At the PBE0-D3(BJ)//ωB97X-D3(BJ) level, the gas-phase ion-pair formation e⁻ + Sn(NMe2)4 → Sn(NMe2)3⁺ + NMe2⁻ + e⁻ (remark: not checked against measurements) shows a 0 K thermochemical threshold energy of 8.10 eV. According to r2SCAN-D4//ωB97X-D3(BJ), the dipolar dissociation (DD) channel e⁻ + ZnCl(NH₂) → [NH₂]⁻ + [ZnCl]⁺ + e⁻ (gas phase) (remark: not checked against measurements) has a 0 K thermochemical threshold energy of 11.93 eV.